DFT results

With SevenNet-0 (machine-learned potential), we obtain for a nanosheet of ScBiSb₂Se₂Te₄ an E_mix (reference: BiSbSeTe₂ and ScSbSeTe₂ sheets of the same type) of 7.780 meV per atom.